DFT results

formula & case & theory & remark & result \\
\hline
La,Ta-codoped polar orthorhombic ZrO$_{2}$ (Pca2₁) with 6.25% La and 6.25% Ta on the cation sites & (001) film at 0% biaxial strain, one quasi-random Zr28La2Ta2O64 cell, uniform polarization reversal with the polar and spacer layers swapping roles & DFT (LDA) & the same calculation in r2SCAN+rVV10 missed its lab check; real films switch at far lower fields & theoretical intrinsic coercivity from the steepest slope of the polarization-reversal path, forward 7.2 MV/cm; backward intrinsic coercive field (maximum-slope estimate from the switching path) 7.8 MV/cm \\
Ga at the Σ19 (116)[1-10] symmetric tilt grain boundary in bcc Mo & one solute atom per 0.61 nm² & DFT (r2SCAN) & this method missed its lab check & lowest segregation energy, referenced to a substitutional site in bulk Mo (negative values favour segregation) -1.06 eV \\